r²SCAN+rVV10 gives the reaction O-[C3H9Si]* + ZrCl4 → O-ZrCl3* + [C3H9Si]Cl at a full inhibitor layer of (dimethylamino)trimethylsilane (bound by SiMe3(NMe2) + H* → SiC3H9* + C2H7N; 2.5 per nm²) on a-HfO₂ (6.7 OH/nm²) (cell footprint 1.19 nm²) (remark: one patch of a glass that a learned potential made) a Bader charge on the reacting O atom in the transition state of -1.33 e, a Bader charge on the reacting Si atom in the transition state of 2.82 e, a Bader charge on the reacting Zr atom in the transition state of 2.54 e and a Bader charge on the reacting Cl atom in the transition state of -0.68 e.
transition-state theory on r²SCAN+rVV10 gives the reaction AlMe3 → AlMe2* + Me* (AlMe3 = trimethylaluminium) at a full inhibitor layer of butanethiol (bound by BuSH → C4H9S* + ½ H2; 6.1 per nm²) on clean W(110) surface (lateral cell area 1.48 nm², under 10 Pa of gas) (remark: not checked against measurements; a higher saddle may lie on the way; from a constrained structure, not a true saddle; the inhibitors move aside, over an unknown barrier; the top is only an upper limit; the top may be a constrained point on the way into the layer; with estimated vibrations) a log10 of the frequency factor for reaction of the adsorbed molecule in s⁻¹ at 250 °C of 9.7.
transition-state theory on optB88-vdW//r²SCAN+rVV10 predicts that tris(cyclopentadienyl)lanthanum adsorbed on a full inhibitor layer of butanethiol (bound by BuSH → C4H9S* + ½ H2; 5.6 per nm²) on pristine TiN(100) (lateral cell area 1.78 nm², under 10 Pa of gas) (remark: not checked against measurements; the reference layer relaxed to a lower form; with estimated vibrations) has a log10 θ_mol,eq (fractional, non-reactive) at 250 °C of -5.9.
r²SCAN+rVV10 gives bis(ethylcyclopentadienyl)ruthenium adsorbed on a full inhibitor layer of aniline (bound by aniline → C6H6N* + ½ H2; 3.3 per nm²) on clean Ru(101̄0) surface (cell footprint 0.92 nm²) (remark: not checked against measurements; crowded by its periodic images; r2SCAN+rVV10's magnetism here may be an artefact) an adsorption energy for molecular (undissociated) adsorption, negative if favorable of -1.04 eV.